First-principles data

DFT (PBE) run on Ga₂Mn₆HfGe₄ [P6/mmm] finished: magnetic moment per atom = 0.86 μB per atom